Computed values

When a random mixed crystal of Co0.75Mn0.25Si in P213, cubic is calculated with r²SCAN, the mean nearest-neighbour Co–Co distance is 2.71 Å, the mean nearest-neighbor Co–Mn bond distance is 2.73 Å, the mean nearest-neighbor Co–Si bond distance is 2.37 Å, the mean nearest-neighbour Mn–Mn distance is 2.69 Å and the mean nearest-neighbor Mn–Si bond distance is 2.38 Å.
We ran r²SCAN on a random mixed crystal of Ti2AlC0.25N0.75 in P63/mmc, hexagonal and found that its mean nearest-neighbor Ti–C bond distance is 2.09 Å and its mean nearest-neighbor Ti–N bond distance is 2.08 Å.
We ran r²SCAN on a random mixed crystal of Mg2Ge0.943C0.057 in Fm-3m, cubic and found that its mean nearest-neighbor Mg–Ge bond distance is 2.75 Å and its mean nearest-neighbor Mg–C bond distance is 2.57 Å.
When a random mixed crystal of Gd2.167Y0.833GaO6 in Cmc21, orthorhombic is calculated with r²SCAN, the mean nearest-neighbor Gd–O bond distance is 2.39 Å and the mean nearest-neighbor Y–O bond distance is 2.36 Å.